DFT results

Calculations on HfTaV2S8 in P2/m with r2SCAN+D3(BJ) yield an average DOS within approximately ±0.4 eV of the Fermi level of 0.390 states/eV per atom, a DOS spin polarization near E_F of 81.93 % and a highest spin moment of any atom of 1.437 μ_B.